Calculated properties

SrCa<sub>2</sub>In<sub>2</sub>Ge (#63) by DFT (r2SCAN) → resistivity times mean free path along worst axis 112 ×10⁻¹⁶ Ω m²
Ca3PdGa2 (Pnma) by DFT (r2SCAN) → resistivity times mean free path along worst axis 44.4 ×10⁻¹⁶ Ω m²